{"compound": "Ni₃Fe", "space_group": "I4/mmm, #139", "system": "-0.75% uniaxial strain along [110]", "method": "MACE-MPA-0 (machine-learned potential)", "strain-induced change in total energy [meV/atom]": 0.558, "uniaxial stress (tension positive) [GPa]": -2.165}
{"compound": "BN", "system": "two-dimensional crystal, +1% biaxial strain in its plane", "method": "r2SCAN", "strain-induced change in total energy [meV/atom]": 5.863, "average in-plane stress (tensile positive) [N/m]": 3.526}
{"compound": "MgZnO₂", "space_group": "P4/mmm, #123", "system": "+3% biaxial strain in the (001) plane, other dimensions held", "method": "rigid-ion Morse (force field)", "strain-induced change in total energy [meV/atom]": 19.09, "mean biaxial stress (tension positive) [GPa]": 9.946}
{"compound": "InGaN₂", "space_group": "P3m1, #156", "system": "-0.5% uniaxial strain along [11-20]", "method": "PBEsol+D3(BJ)", "strain-induced change in total energy [meV/atom]": 0.256, "uniaxial stress (tension positive) [GPa]": -0.983}
{"compound": "SrLuCuS3", "space_group": "Cmcm", "system": "+3% biaxial strain in the (001) plane", "method": "PET-OMAD-S (machine-learned potential)", "strain-induced change in total energy [meV/atom]": 14.40, "mean biaxial stress (tension positive) [GPa]": 3.584}
{"compound": "TiVSi₄", "space_group": "Amm2, #38", "system": "+2.4% biaxial strain in the (010) plane", "method": "PBEsol", "remark": "doubtful", "strain-induced change in total energy [meV/atom]": 12.07}
{"compound": "Ge3Si", "space_group": "C2/m", "system": "-1% biaxial strain in the (001) plane", "method": "PET-MAD-S 1.6 (machine-learned potential)", "strain-induced change in total energy [meV/atom]": 1.804, "mean biaxial stress (tension positive) [GPa]": -1.377}
{"compound": "InGaSeTe", "space_group": "R3m, #160", "system": "-3% biaxial strain in the (0001) plane", "method": "PBE+D3(BJ)", "strain-induced change in total energy [meV/atom]": 12.94, "mean biaxial stress (tension positive) [GPa]": -2.415}
{"compound": "δ′-Ti₂N", "system": "-0.8% biaxial strain in the (001) plane", "method": "GFN1-xTB (tight binding)", "strain-induced change in total energy [meV/atom]": 0.917, "mean biaxial stress (tension positive) [GPa]": -1.825}
{"compound": "TiO₂", "space_group": "P3₁21, #152", "system": "+1% biaxial strain in the (0001) plane", "method": "PBEsol", "strain-induced change in total energy [meV/atom]": 0.693, "mean biaxial stress (tension positive) [GPa]": 0.678}
{"compound": "Sb₂Te₃", "system": "two-dimensional crystal, +3% biaxial strain in its plane", "method": "LDA", "strain-induced change in total energy [meV/atom]": 13.96, "average in-plane stress (tensile positive) [N/m]": 2.267}
{"compound": "HfVSi₄", "space_group": "Amm2, #38", "system": "+4.5% shear strain between [100] and [010]", "method": "PET-OMat-S (machine-learned potential)", "strain-induced change in total energy [meV/atom]": 10.01, "τ_shear [GPa]": 4.794}
{"compound": "ZrTiSi₄", "space_group": "F222, #22", "system": "+1.6% uniaxial strain along [010]", "method": "PET-OMat-S (machine-learned potential)", "strain-induced change in total energy [meV/atom]": 2.403, "uniaxial stress (tension positive) [GPa]": 3.094}
{"compound": "YScAlN₃", "space_group": "P3m1, #156", "system": "-1.6% biaxial strain in the (10-10) plane", "method": "PBEsol", "strain-induced change in total energy [meV/atom]": 7.880, "mean biaxial stress (tension positive) [GPa]": -6.970}
{"compound": "Zn₄S₂SeTe", "space_group": "P3m1, #156", "system": "+3% uniaxial strain along [0001]", "method": "Stillinger-Weber (force field)", "strain-induced change in total energy [meV/atom]": 5.874, "uniaxial stress (tension positive) [GPa]": 2.660}
{"compound": "SiO₂", "space_group": "P3₁21, #152", "system": "+3.6% biaxial strain in the (0001) plane", "method": "r2SCAN", "strain-induced change in total energy [meV/atom]": 8.599, "mean biaxial stress (tension positive) [GPa]": 2.805}
{"compound": "SnSi3O8", "space_group": "C2", "system": "-2.4% biaxial strain in the (001) plane", "method": "rigid-ion Morse (force field)", "strain-induced change in total energy [meV/atom]": 1.956, "mean biaxial stress (tension positive) [GPa]": -0.957}
{"compound": "ScGe₂SbTe₅", "space_group": "P3m1, #156", "system": "+2% biaxial strain in the (0001) plane", "method": "rev-vdW-DF2", "strain-induced change in total energy [meV/atom]": 5.925, "mean biaxial stress (tension positive) [GPa]": 1.532}
{"compound": "Ta₅Nb₂Ru₇", "space_group": "P4/mmm, #123", "system": "+4.5% biaxial strain in the (001) plane", "method": "MACE-MPA-0 (machine-learned potential)", "strain-induced change in total energy [meV/atom]": 34.23, "mean biaxial stress (tension positive) [GPa]": 2.656}
{"compound": "monoclinic NaOH", "system": "-1% biaxial strain in the (001) plane", "method": "PET-MAD-S 1.6 (machine-learned potential)", "strain-induced change in total energy [meV/atom]": 0.731, "mean biaxial stress (tension positive) [GPa]": -1.181}
{"compound": "CaHfTa₂O₈", "space_group": "P2, #3", "system": "-2.4% uniaxial strain along [001], other dimensions held", "method": "PBE", "strain-induced change in total energy [meV/atom]": 6.383, "uniaxial stress (tension positive) [GPa]": -6.463}
{"compound": "Pt₃NiGe₂Si₂", "space_group": "Pm, #6", "system": "+2.4% uniaxial strain along [001]", "method": "PET-OMat-S (machine-learned potential)", "strain-induced change in total energy [meV/atom]": 3.126, "uniaxial stress (tension positive) [GPa]": 2.552}
{"compound": "Pb₃Si₅", "space_group": "Pmm2, #25", "system": "-1% biaxial strain in the (001) plane", "method": "PET-OMat-S (machine-learned potential)", "remark": "doubtful: it relaxed to a cell whose proportions differ from the given one's by over 8%", "strain-induced change in total energy [meV/atom]": 0.798, "mean biaxial stress (tension positive) [GPa]": -0.427}
{"compound": "tetragonal LaOF", "system": "-3.6% uniaxial strain along [110]", "method": "PBE+D3", "strain-induced change in total energy [meV/atom]": 11.91, "uniaxial stress (tension positive) [GPa]": -6.527}
{"compound": "Hg₂Zn₂SeSTe₂", "space_group": "P3m1, #156", "system": "-3% uniaxial strain along [0001]", "method": "CHGNet 0.3.0 (machine-learned potential)", "strain-induced change in total energy [meV/atom]": 2.653, "uniaxial stress (tension positive) [GPa]": -0.942}
{"compound": "wurtzite ZnS", "system": "-3.6% uniaxial strain along [11-20], other dimensions held", "method": "PET-OMAD-S (machine-learned potential)", "strain-induced change in total energy [meV/atom]": 10.27, "uniaxial stress (tension positive) [GPa]": -4.819}
{"compound": "ZrSi2O6", "space_group": "C222", "system": "+4.5% shear strain between [001] and [100]", "method": "CHGNet 0.3.0 (machine-learned potential)", "strain-induced change in total energy [meV/atom]": 2.254, "τ_shear [GPa]": 0.962}
{"compound": "LiBeP", "space_group": "P4/nmm, #129", "system": "+1.5% biaxial strain in the (001) plane", "method": "PET-OMAD-S (machine-learned potential)", "strain-induced change in total energy [meV/atom]": 2.927, "mean biaxial stress (tension positive) [GPa]": 2.448}
{"compound": "Bi₂Se", "space_group": "P3̄m1, #164", "system": "-1.2% biaxial strain in the (10-10) plane", "method": "PBEsol", "strain-induced change in total energy [meV/atom]": 2.262, "mean biaxial stress (tension positive) [GPa]": -0.824}
{"compound": "Rb₂NaBiCl₆", "space_group": "P4/mmm, #123", "system": "+1% biaxial strain in the (001) plane", "method": "PET-OMAD-S+D3(BJ) (machine-learned potential)", "strain-induced change in total energy [meV/atom]": 1.385, "mean biaxial stress (tension positive) [GPa]": 0.694}
{"compound": "L10 NiFe", "space_group": "P4/mmm, #123", "system": "+3.6% shear strain between [110] and [001]", "method": "EAM (force field)", "strain-induced change in total energy [meV/atom]": 13.82, "τ_shear [GPa]": 11.83}
{"compound": "Mo₂S₂SeTe", "space_group": "P3m1, #156", "system": "+1% biaxial strain in the (0001) plane, other dimensions held", "method": "LDA", "strain-induced change in total energy [meV/atom]": 2.945, "mean biaxial stress (tension positive) [GPa]": 2.406}